Li2CuHfO4 [I-4m2, No. 119] by DFT-r2SCAN → computed band gap 0.60 eV